1. RbFePdF₆ (space group F4̄3m): r2SCAN linear response magnon bandwidth from linear-response theory 231 meV, θCW (linear response) -419 K, magnon stiffness (linear response) 825 meV Å², linear-response mean-field estimate of the Curie point 733 K
2. RbPtF₃ (space group Pm3̄m): r2SCAN linear response magnon bandwidth from linear-response theory 402 meV, θCW (linear response) -1075 K, spin-wave velocity vsw from linear-response theory 157.7 km s⁻¹
3. Li₂SrOs₂O₇ (space group I4/mmm): r2SCAN linear response magnon bandwidth from linear-response theory 242 meV, θCW (linear response) -861 K, spin-wave velocity vsw from linear-response theory 97.1 km s⁻¹
4. NaFeO2 (space group Pmc21): r2SCAN linear response magnon bandwidth from linear-response theory 157 meV, θCW (linear response) -1364 K, spin-wave velocity vsw from linear-response theory 50.5 km s⁻¹
5. Ni₂SeS (space group P6̄m2): r2SCAN linear response magnon bandwidth from linear-response theory 333 meV, θCW (linear response) -525 K, spin-wave velocity vsw from linear-response theory 106.8 km s⁻¹
6. Ba3CaRu2O9 (space group P-3m1): r2SCAN linear response magnon bandwidth from linear-response theory 71 meV, θCW (linear response) -570 K, spin-wave velocity vsw from linear-response theory 32.7 km s⁻¹
7. KSr₂GdTe₄ (space group I4/mmm), transition: Néel: the spins' linear response (PBE+U, then linear spin waves) magnon bandwidth from linear-response theory 1 meV, spin-wave velocity vsw from linear-response theory 0.8 km s⁻¹
8. CsTiCl₄ (space group Cmcm): r2SCAN linear response magnon bandwidth from linear-response theory 54 meV, θCW (linear response) -103 K, spin-wave velocity vsw from linear-response theory 29.8 km s⁻¹
9. SrCrO2 (space group P4/mmm): r2SCAN linear response magnon bandwidth from linear-response theory 134 meV, θCW (linear response) -999 K, spin-wave velocity vsw from linear-response theory 56.0 km s⁻¹
10. Cs₂MnBrCl₄ (space group P4/mmm): r2SCAN linear response magnon bandwidth from linear-response theory 33 meV, θCW (linear response) -235 K, spin-wave velocity vsw from linear-response theory 26.9 km s⁻¹
11. SrFe₂S₄ (space group I422): r2SCAN linear response magnon bandwidth from linear-response theory 223 meV, θCW (linear response) -2008 K, spin-wave velocity vsw from linear-response theory 102.3 km s⁻¹
12. Nd₂CrN₂S (space group Pmmn): r2SCAN linear response magnon bandwidth from linear-response theory 174 meV, θCW (linear response) -1095 K, spin-wave velocity vsw from linear-response theory 74.1 km s⁻¹
13. perovskite potassium trifluoronickelate (space group Pm3̄m): r2SCAN linear response magnon bandwidth from linear-response theory 112 meV, θCW (linear response) -414 K, spin-wave velocity vsw from linear-response theory 39.2 km s⁻¹; vs measured: Curie-Weiss temperature = -851 K (fit above 650 K)
14. K₂CoPdF₆ (space group P4/mmm): r2SCAN linear response magnon bandwidth from linear-response theory 264 meV, θCW (linear response) -505 K, spin-wave velocity vsw from linear-response theory 44.9 km s⁻¹
15. Cs₂NiMnCl₆ (space group P4/mmm): r2SCAN linear response magnon bandwidth from linear-response theory 141 meV, θCW (linear response) -231 K, spin-wave velocity vsw from linear-response theory 16.4 km s⁻¹
16. La₃DyFe₄O₁₂ (space group Pm): r2SCAN linear response magnon bandwidth from linear-response theory 102 meV, θCW (linear response) -812 K, spin-wave velocity vsw from linear-response theory 35.6 km s⁻¹
17. CaFe₂S₄ (space group P4/nbm): r2SCAN linear response magnon bandwidth from linear-response theory 219 meV, θCW (linear response) -1988 K, spin-wave velocity vsw from linear-response theory 103.5 km s⁻¹
18. K₂CuPtO₄ (space group Cmmm): r2SCAN linear response magnon bandwidth from linear-response theory 344 meV, θCW (linear response) -267 K, spin-wave velocity vsw from linear-response theory 151.9 km s⁻¹, T_N^MFA (linear response) 399 K
19. CsZnFeTe₃ (space group Ama2): r2SCAN linear response magnon bandwidth from linear-response theory 201 meV, θCW (linear response) -1711 K, spin-wave velocity vsw from linear-response theory 93.2 km s⁻¹
20. RbLuMnSe₃ (space group Cmcm): r2SCAN linear response magnon bandwidth from linear-response theory 32 meV, θCW (linear response) -339 K, spin-wave velocity vsw from linear-response theory 20.0 km s⁻¹
21. beta-FeSe (space group P4/nmm): r2SCAN linear response magnon bandwidth from linear-response theory 258 meV, θCW (linear response) -1022 K, spin-wave velocity vsw from linear-response theory 88.5 km s⁻¹
22. Sr₂CoO₂Cl₂ (space group I4/mmm): r2SCAN linear response magnon bandwidth from linear-response theory 72 meV, θCW (linear response) -315 K, spin-wave velocity vsw from linear-response theory 30.6 km s⁻¹
23. Sr₃FeSbO₇ (space group I4mm): r2SCAN linear response magnon bandwidth from linear-response theory 86 meV, θCW (linear response) -705 K, spin-wave velocity vsw from linear-response theory 36.8 km s⁻¹
24. BaReO₃ (space group Pm3̄m): r2SCAN linear response magnon bandwidth from linear-response theory 348 meV, θCW (linear response) -1110 K, spin-wave velocity vsw from linear-response theory 122.1 km s⁻¹, T_N^MFA (linear response) 1459 K